| crystal | symmetry | system | theory | V/N [Å3/atom] |
|---|---|---|---|---|
| SiS | Cmc2₁, no. 36 | - | HSE06+D3(BJ) | 21.3 |
| AlB4P3As2 | R3m | at 1.5 GPa | revPBE0 | 14.0 |
| Sc₃Al₂N₅ | Immm, no. 71 | - | PET-OMAD-S (machine-learned potential) | 10.1 |
| Sn2O3 | P21/c | -1.5% biaxial strain in the (001) plane | r²SCAN | 13.8 |
| LaYCN₂O₂ | P3m1, no. 156 | P = 15 GPa | HSE | 13.7 |
| TaNbNi₄Al₆ | I4/mmm, no. 139 | - | optPBE-vdW | 13.7 |
| In2AlPSb2 | Cm | - | PET-OMat-S (machine-learned potential) | 30.6 |
| ScCuSTe | C2/m, no. 12 | - | GGA-PBEsol | 21.0 |